Computed values

ωB97X-D3(BJ) gives gaseous V(OH)⁻ (quartet, anion of: hydroxovanadium) a V partial atomic charge (Hirshfeld) of -0.65 e, a charge on the hydroxy group from Hirshfeld population analysis of -0.35 e, a Hirshfeld atomic spin population of vanadium of 2.98 and an OH ligand Hirshfeld spin population of 0.03.